According to PET-MAD-S 1.6+D3(BJ) (machine-learned potential), LiLuO$_{2}$ (#166) has a mean atomic volume of 11.2 A^3/atom.
According to HSE06@PBE, a two-dimensional crystal of Hf$_{2}$ZrS$_{3}$Se$_{3}$ (uniaxial strain of +2% parallel to the shortest primitive vector) has a theoretical electronic band gap of 1.66 eV.
According to HSE06@PBE, Tl$_{3}$AsS$_{3}$ (#160) (under biaxial strain of -2% in the (11$\bar{2}$0) plane) has a theoretical electronic band gap of 1.35 eV.
According to PBE, ordered Sn$_{1.5}$Ge$_{1.5}$N$_{4}$ (#146) (under biaxial strain of -0.8% in the (0001) plane) has a mean atomic volume of 13.3 A^3/atom.